Simulation summary

## VHI (P63/mmc), at 4 GPa
DFT (LDA) results
computed bandgap: 0.0 eV

## ordered NaCl0.6Br0.4 (Immm)
PBE+rVV10L+U results
conduction-band effective mass: 0.36 mₑ